Calculated properties

rev-vdW-DF2//r²SCAN+rVV10 predicts that the reaction MoCl5 → MoCl4(Cl)* + Cl* (in which the surface's Si-Cl bond parts, with what it took from the surface in brackets) on dimerized Si(100)-(2×1) surface saturated with one Cl atom per dimer atom (1.18 nm² surface unit cell) (remark: not checked against measurements) has a reaction energy to the adsorbed products, relative to the separated reactants of -0.32 eV.

r²SCAN+rVV10 gives the reaction C6H15Si* + H2O → C6H16OSi + H* at a full inhibitor layer of butyl(dimethylamino)dimethylsilane (bound by SiMe2(nBu)(NMe2) + H* → SiC6H15* + C2H7N; 2.5 per nm²) on a-HfO₂ with an OH site density of 6.7 sites/nm² (1.19 nm² surface unit cell) (remark: this method missed its lab check on layers' densities and losses; one patch of a glass that a learned potential made; other bonds change too) a reaction energy from the separated reactants to the separated products of 1.06 eV and a ΔE_des (gaseous product) of 1.26 eV.